First-principles data

PET-OMat-S (machine-learned potential) run on La2Ru5Si4 (space group Fmmm), neutral H interstitial, 33-atom cell, from the pure elements finished: E_f = -0.42 eV
mBEEF run on orthorhombic Ti2Ga (001) (space group Cmcm, #63), 11.3 Å film finished: average DOS within approximately ±0.2 eV of the Fermi level = 1.246 states/eV per atom
HSE06 run on orthorhombic TaPd2 (space group Fmmm, #69) finished: average DOS within approximately ±0.4 eV of the Fermi level = 0.334 states/eV per atom
PBEsol run on tetragonal Sc2CoSi2 (space group P4/mbm, #127) finished: average DOS within approximately ±0.4 eV of the Fermi level = 0.700 states/eV per atom
PET-MAD-S 1.6 (machine-learned potential) run on monoclinic Sr2SiF8 (001) (space group C2/m, #12), 13.1 Å film finished: γ_surf = 0.62 J/m2
PBEsol run on orthorhombic WPt2Ge3 (space group Pmc2_1, #26) finished: volume per atom = 15.7 Å3/atom
HSE06 run on Hf5In3, slab model of the (110) surface, about 11 Å thick ({100} on the underlying cubic axes) finished: average DOS within approximately ±0.2 eV of the Fermi level = 0.716 states/eV per atom
PET-OMat-S (machine-learned potential) run on tetragonal NbNiSi2 (space group P4/nmm, #129), point defect V_{Si}⁰ (4-fold site), 32-atom cell, from the pure elements finished: E_f = 2.59 eV